First-principles data

formula & case & functional & remark & equilibrium mole fraction at the temperature corresponding to a vapor pressure of 1 mmHg \\
\hline
gaseous AlC4H12N in the saturated vapor over solid Al2(NEt2)2H4 & molecular crystal, space group P21/c, Z = 2 in the primitive cell & PBE0-D4//rev-vdW-DF2 & the same calculation in rev-vdW-DF2 missed its lab check on differences between like compounds; melting and decomposition are ignored; this method overstates metal-organics' vapor pressures, on average over tenfold; a very soft mode may overstate the entropy and pressure & 1.5e-13 \\
gaseous Al2(C5H10N)2H4 in the saturated vapor over solid Al2(C5H10N)2H4 (C5H10N has SMILES C1CC[N-]CC1) & molecular crystal, space group P21/c, Z = 2 in the primitive cell & PBE0-D4//rev-vdW-DF2 & the same calculation in rev-vdW-DF2 missed its lab check on differences between like compounds; melting and decomposition are ignored; this method overstates metal-organics' vapor pressures, on average over tenfold; a very soft mode may overstate the entropy and pressure & 1 \\
gaseous ZnCl2 in the saturated vapor over solid ZnCl2 & framework structure, space group I-42d, 2 formula units per primitive cell & r2SCAN-D4//rev-vdW-DF2 & the same calculation in rev-vdW-DF2 missed its lab check on differences between like compounds; melting and decomposition are ignored & 0.98 \\
gaseous MoC4F6O4 in the saturated vapor over solid Mo2(O2CCF3)4 & molecular solid, P-1, 1 f.u. per primitive cell & r2SCAN-D4//rev-vdW-DF2 & the same calculation in rev-vdW-DF2 missed its lab check on differences between like compounds; melting and decomposition are ignored; this method overstates metal-organics' vapor pressures, on average over tenfold; a very soft mode may overstate the entropy and pressure & 7.1e-27 \\
gaseous Cu2(C7H12N3)2 in the saturated vapor over solid Cu2(C7H12N3)2 (C7H12N3 has SMILES C1CN=C2[N-]CCCN2C1) & molecular crystal, space group P21/c, Z = 2 in the primitive cell & PBE0-D4//rev-vdW-DF2 & the same calculation in rev-vdW-DF2 missed its lab check on differences between like compounds; melting and decomposition are ignored; this method overstates metal-organics' vapor pressures, on average over tenfold; a very soft mode may overstate the entropy and pressure & 1 \\
gaseous W2Cl8O2 in the saturated vapor over solid WOCl4 & chain structure, space group I4, 1 formula unit per primitive cell & r2SCAN+rVV10//rev-vdW-DF2 & the same calculation in rev-vdW-DF2 missed its lab check on differences between like compounds; melting and decomposition are ignored & 1.6e-05 \\
gaseous NbCl4F in the saturated vapor over solid Nb4Cl16F4 & molecular solid, P-1, 1 f.u. per primitive cell & r2SCAN+rVV10//rev-vdW-DF2 & the same calculation in rev-vdW-DF2 missed its lab check on differences between like compounds; melting and decomposition are ignored & 1 \\
gaseous Al2(C4H10NO)2(Me)4 in the saturated vapor over solid Al2(C4H10NO)2(Me)4 (C4H10NO has SMILES CNCCC[O-]) & molecular crystal, space group P21/c, Z = 2 in the primitive cell & rev-vdW-DF2 & this method missed its lab check on differences between like compounds; melting and decomposition are ignored; this method overstates metal-organics' vapor pressures, on average over tenfold; this functional's sublimation energies depend on the pseudopotentials & 0.070 \\